HSE06 run on AgAl4Ge2Y (R-3m, No. 166), (11-20)-oriented surface, d_slab = 8.4 Å finished: average DOS within approximately ±0.2 eV of the Fermi level = 0.269 states/eV per atom
HSE06 run on CuPdSc2 (P4/mmm, No. 123), (110)-oriented surface, d_slab = 9.2 Å (remark: doubtful) finished: average DOS within approximately ±0.2 eV of the Fermi level = 0.568 states/eV per atom